First-principles data

1. B2 PdAl, W atom occupying a Pd lattice site, on 1 of 16 sublattice sites: r2SCAN+D3(BJ)-ATM+SOC electronic DOS in a window of about ±0.4 eV centered on the Fermi energy 0.338 states/eV per atom
2. tetragonal Ba2IrCuO6 (space group I4/m): GAM (remark: not the ground state) electronic DOS in a window of about ±0.4 eV centered on the Fermi energy 0.535 states/eV per atom, DOS spin polarization near EF 25.43 %, largest on-site spin moment 1.311 Bohr magnetons
3. orthorhombic Ti3Ir2NiInAl2 (space group Amm2), neutral Ti vacancy (site 2 of 2), 27-site supercell: r2SCAN+rVV10 electronic DOS in a window of about ±0.4 eV centered on the Fermi energy 0.541 states/eV per atom
4. rhombohedral MnSnIn4S8 (space group R3m): r2SCAN (remark: not the ground state) electronic DOS in a window of about ±0.4 eV centered on the Fermi energy 0.127 states/eV per atom, DOS spin polarization near EF 20.40 %, largest on-site spin moment 4.279 Bohr magnetons
5. orthorhombic HfV2P (space group Cmcm), neutral vanadium vacancy, 24-site supercell: r2SCAN electronic DOS in a window of about ±0.4 eV centered on the Fermi energy 0.677 states/eV per atom
6. orthorhombic AgMnTiS4 (space group Imma), neutral Mn interstitial, 28-site supercell: PBEsol electronic DOS in a window of about ±0.4 eV centered on the Fermi energy 0.514 states/eV per atom, DOS spin polarization near EF -11.32 %, total magnetization of the cell 3.752 Bohr magnetons, largest on-site spin moment 3.603 Bohr magnetons
7. monoclinic Co2Zr2TiGe4 (space group Cm): PBEsol electronic DOS in a window of about ±0.4 eV centered on the Fermi energy 0.644 states/eV per atom, ΔH_mix relative to Co2Ti3Ge4 (C2/m) and Co2Zr3Ge4 (C2/m) -9.371 meV per atom
8. orthorhombic Fe3Ni5 (space group Cmmm), Cu atom occupying a Fe lattice site (next to 4 Fe and 8 Ni), on 1 of 12 sublattice sites: r2SCAN electronic DOS in a window of about ±0.4 eV centered on the Fermi energy 0.643 states/eV per atom, DOS spin polarization near EF -58.06 %, total magnetization of the cell 47.13 Bohr magnetons, largest on-site spin moment 3.156 Bohr magnetons
9. monoclinic Ca2PtGe2 (space group C2/m): BEEF-vdW electronic DOS in a window of about ±0.4 eV centered on the Fermi energy 0.428 states/eV per atom
10. monoclinic Ga6NAs4Sb (space group Cm), neutral As vacancy (site 2 of 4), 36-site supercell: r2SCAN+D3(BJ) electronic DOS in a window of about ±0.4 eV centered on the Fermi energy 0.108 states/eV per atom
11. monoclinic BaIrSO (space group P21/m): LDA electronic DOS in a window of about ±0.4 eV centered on the Fermi energy 0.382 states/eV per atom
12. Sr2Zn2GeSn (space group P-6m2): SOGGA electronic DOS in a window of about ±0.4 eV centered on the Fermi energy 0.320 states/eV per atom